{"formula": "electron-induced fragmentation of gas-phase ScBr into Br⁺, a neutral scandium atom and 2 outgoing electrons", "xc": "ωB97M-V//ωB97X-D3(BJ)", "remark": "not checked against measurements; includes a large, rough spin-orbit shift; a ground state's spin is unsure", "reaction threshold energy from thermochemistry at 0 K [eV]": 15.40}